Task: estimate the GW (G0W0 from r2SCAN) result for Na4SrSb2 (R-3m) (start: r²SCAN).
Answer: calculated band gap 1.76 eV

Q: What does DFT-r2SCAN give for Cu3TaSr2P4 (P42/mcm, tetragonal)?
A: The formation energy is -0.80 eV per atom.